Computed values

When BaCo2Ge2 [I4/mmm, #139] is calculated with DFT (PBEsol), the mean atomic volume is 18.8 Å³/atom.

We ran r2SCAN+D3(BJ) on a sheet of BaSbSe2F [P21/c] (2 layers) and found that its EA is 4.31 eV.

We ran r2SCAN-L on B4MnW [P21/m, #11] (remark: doubtful: it includes the strain energy of another functional's geometry) and found that its alloy formation enthalpy from the R-3m parent compounds MnB2 and WB2 is 31.73 meV atom⁻¹.

We ran v2-sregTM on a substitutional Na impurity at the Zr site in L12 Rh3Zr (on 1 of 8 sublattice sites) and found that its average DOS within approximately ±0.4 eV of the Fermi level is 0.902 states/eV per atom.